Simulation summary

When the O vacancy neighboring the O vacancy in orthorhombic HfO2 [Pca21] is calculated with DFT-HSE06, the metastable transition level above valence band (-1/-2) is 5.18 eV, the metastable transition level below conduction band (-1/-2) is 0.91 eV, the metastable transition level above valence band (-2/-3) is 5.51 eV, the metastable transition level below conduction band (-2/-3) is 0.57 eV, the metastable transition level above valence band (-3/-4) is 5.31 eV and the metastable transition level below conduction band (-3/-4) is 0.77 eV. When a vacancy of O next to a vacancy of O in rutile TiO2 [P42/mnm] is calculated with DFT-HSE06 (remark: sensitive to the host's soft mode; v_O–v_O(+4) may not be converged), the metastable transition level above valence band (+4/+3) is 3.25 eV and the metastable transition level below conduction band (+4/+3) is 0.14 eV. We ran DFT-r2SCAN on B on Al's site next to C on N's site in wurtzite AlN [P63mc] (remark: B_Al–C_N(+3) has rearranged away from the named sites) and found that its metastable transition level above valence band (+4/+3) is -0.30 eV. When C on O's site next to F on O's site in monoclinic ZrO2 [P21/c] is calculated with DFT-HSE06, the metastable transition level above valence band (+6/+5) is 1.50 eV, the metastable transition level below conduction band (+6/+5) is 3.71 eV, the metastable transition level above valence band (+5/+4) is 2.91 eV, the metastable transition level below conduction band (+5/+4) is 2.30 eV, the metastable transition level above valence band (+4/+3) is 2.90 eV and the metastable transition level below conduction band (+4/+3) is 2.31 eV. We ran DFT-r2SCAN on a C-on-Al substitution in sapphire (Al2O3) (remark: the host may rearrange around C_Al(-3)) and found that its metastable transition level above valence band (-2/-3) is 5.16 eV. We ran DFT-r2SCAN on a P-on-N substitution neighboring a H interstitial in wurtzite GaN and found that its metastable transition level above valence band (0/-1) is 1.55 eV. We ran DFT-HSE06 on N on O's site next to Na on Mg's site in MgO [Fm-3m] and found that its metastable transition level above valence band (+3/+2) is 0.92 eV, its metastable transition level below conduction band (+3/+2) is 5.62 eV, its metastable transition level above valence band (+2/+1) is 0.83 eV, its metastable transition level below conduction band (+2/+1) is 5.71 eV, its metastable transition level above valence band (+1/0) is 0.68 eV and its metastable transition level below conduction band (+1/0) is 5.86 eV. We ran DFT-HSE06 on a Si-on-Y substitution neighboring a Si-on-Y substitution in cubic Y2O3 and found that its metastable transition level above valence band (+2/+1) is 4.71 eV and its metastable transition level below conduction band (+2/+1) is 0.95 eV. When a Ga-on-P substitution in zinc-blende InP is calculated with DFT-r2SCAN (remark: Ga_P(+1) can rearrange into a lower defect), the metastable transition level above valence band (+2/+1) is -0.19 eV. We ran DFT-r2SCAN on a C-on-Si substitution neighboring a P-on-Si substitution in beta-Si3N4 and found that its metastable transition level above valence band (-1/-2) is 3.85 eV and its metastable transition level above valence band (-2/-3) is 3.92 eV. When a N-on-O substitution neighboring the La vacancy in A-La2O3 is calculated with DFT-r2SCAN, the metastable transition level above valence band (+3/+2) is 0.61 eV, the metastable transition level above valence band (-1/-2) is 2.06 eV and the metastable transition level above valence band (-2/-3) is 1.72 eV. We ran DFT-HSE06 on La on Zr's site next to N on O's site in ZrSiO4 [I41/amd] (remark: La_Zr–N_O(+3) may not be converged; the host may rearrange around La_Zr–N_O(+3)) and found that its metastable transition level above valence band (+3/+2) is 1.45 eV and its metastable transition level below conduction band (+3/+2) is 5.00 eV.